* HfPd6Ag (space group P4/mmm), Au substituting for Ag, 1 in 4: r2SCAN lattice constant a 3.972 Å, unit-cell edge length c 7.957 Å, mean distance between the dopant and its 12 nearest neighbours 2.826 Å, relative change in mean atomic volume 0.067 %